Calculated properties

| Compound | System | Method | Remark | Binding energy of occupied level 13 (counted from the highest, with levels of like energy grouped) [eV] | Binding energy of occupied level 14 (counted from the highest, with levels of like energy grouped) [eV] | Binding energy of occupied level 15 (counted from the highest, with levels of like energy grouped) [eV] | Binding energy of occupied level 16 (counted from the highest, with levels of like energy grouped) [eV] | Binding energy of occupied level 17 (counted from the highest, with levels of like energy grouped) [eV] | Binding energy of occupied level 18 (counted from the highest, with levels of like energy grouped) [eV] |
|---|---|---|---|---|---|---|---|---|---|
| gaseous Ru(CO)4(PMe3) | name: tetracarbonyl(trimethylphosphine)ruthenium | G0W0@ωB97X-D3(BJ)//ωB97X-D3(BJ) | not checked against measurements | 18.2 | 18.3 | 18.6 | 18.9 | 23.2 | 25.1 |
| gaseous Mo(CO)(PMe3) | name: carbonyl(trimethylphosphine)molybdenum | G0W0@ωB97X-D3(BJ)//ωB97X-D3(BJ) | not checked against measurements | 15.0 | 15.4 | 16.2 | 17.9 | 22.5 | 24.4 |